Crystal; Symmetry; Case; Method; Result
orthorhombic Ti3ZrH4; Pmmm; element: H; a learned potential, harmonic, on a structure that the potential relaxed and DFT didn't; "lowest zone-center optical phonon frequency (MLIP, imaginary shown as negative) 109 cm⁻¹; MLIP highest zone-center phonon frequency without the non-analytical correction 1445 cm⁻¹; phonon ω_min over cell-doubling q (ML potential, < 0 if imaginary) 63 cm⁻¹; imaginary soft-mode frequency from an ML potential (most negative value, 0 if none) 0 cm⁻¹; MLIP maximum phonon frequency 1450 cm⁻¹; first moment of the normalised phonon DOS from a machine-learned potential 759 cm⁻¹"
NiAs-type barium monoxide; P63/mmc; -; DFT (r2SCAN); "effective hole mass m_h* along the direction of largest mass 1.80 mₑ; energy separation to the next band at the valence band maximum 0.92 eV; closest approach in energy of the next band to the lowest conduction band in the vicinity of the CBM 2.28 eV; minimum VB1–VB2 splitting over states near the VBM 0.00 eV; average effective mass of the heavier carrier 1.22 mₑ; ⟨m*⟩(heavier carrier)/⟨m*⟩(lighter carrier) 2.09"